Compound, Functional, Theoretical band gap [eV]
beta-BaB₄O₇, HSE06, 8.39